Task: estimate the hybrid DFT (HSE06) result for Rb2AuRhI6 (space group P2_1/c, No. 14).
Answer: calculated band gap 0.5 eV

Q: What does r²SCAN+rVV10 give for LaLuOSe2 (space group P2_1/m, No. 11)?
A: The magnetic moment per atom is 0.0 Bohr magnetons per atom.

Q: What does DFT (r2SCAN) give for GdV6Sn4 (space group R-3m, No. 166)?
A: The heat of formation is -0.2 eV/atom.

Task: estimate the DFT (r2SCAN) result for CaPtH6 (space group F-43m, No. 216).
Answer: average volume per atom 11 Å³/atom

Task: estimate the r²SCAN+U result for Ba2MnScO5 (space group Pmc2_1, No. 26).
Answer: heat of formation -3.0 eV/atom

Task: estimate the DFT (r2SCAN) result for RbLaEuF6 (space group P-62c, No. 190) (remark: the magnetic order is undecided).
Answer: magnetic moment per atom 0.8 Bohr magnetons per atom

Q: What does hybrid DFT (HSE06) give for LiLuW2O8 (space group I-4, No. 82)?
A: The calculated Eg (direct) is 5.21 eV.

Task: estimate the DFT (r2SCAN) result for MgReB (space group Fddd, No. 70).
Answer: average volume per atom 14 Å³/atom

Task: estimate the DFT (r2SCAN) result for Os2SbAsTe2 (space group P2_1, No. 4).
Answer: heat of formation -0.2 eV/atom

Q: What does DFT (PBE) give for BaMgTe2 (space group R-3m, No. 166)?
A: The heat of formation is -1.3 eV/atom.

Q: What does hybrid DFT (HSE06) give for rock-salt SrO (space group Fm-3m, No. 225)?
A: The heat of formation is -2.8 eV/atom.
In the lab, SrO (Fm-3m) shows a formation enthalpy of -590.4 kJ/mol (298 K).

Q: What does r²SCAN+D4 give for Si3H3OBr7·H2O (space group P1, No. 1)?
A: The average volume per atom is 24 Å³/atom.

Q: What does r²SCAN+rVV10 give for RuOF2 (space group C2/m, No. 12)?
A: The heat of formation is -1.6 eV/atom.

Q: What does DFT (PBE) give for LiSr2AlS4 (space group P2_1, No. 4)?
A: The calculated band gap is 2.8 eV.

Q: What does DFT (r2SCAN) give for α-RuP4 (space group P21/c)?
A: The heat of formation is -0.2 eV/atom.

Q: What does DFT (r2SCAN) give for BaPtP (space group P-6m2, No. 187)?
A: The heat of formation is -1.2 eV/atom.